Calculated properties

formula  space group  system  method  remark  result
baddeleyite-type HfO₂  -  silicon–sulfur defect pair (Si(Hf)–S(O)), charge -1, spin 1/2, on the O site with 4 Hf at a mean 2.20 Å, about C1 symmetry, nucleus: S with 1 Si at 2.26 Å and 3 Hf at 2.46 to 2.50 Å, part of the defect, 2.26 Å from the atom with the most spin  HSE06  this charge is never the stable one  quadrupole coupling eQVzz/h of ³³S -12.9 MHz; field-gradient asymmetry η 0.13; net spin on the atom (in its Voronoi cell) 0.143 electrons; net s spin on the atom (in its PAW sphere) 0.023 electrons; net p spin on the atom (in its PAW sphere) 0.029 electrons; net d spin on the atom (in its PAW sphere) 0.025 electrons
alpha-quartz SiO₂  P3₂21  tin–sulfur defect pair (Sn(Si)–S(O)), charge +3, spin 1/2, about C1 symmetry, nucleus: S with 2 O at 1.55 Å, part of the defect and with the most spin  r2SCAN on HSE06 geometries  the sign means little, as η is near 1  quadrupole coupling eQVzz/h of ³³S -30.9 MHz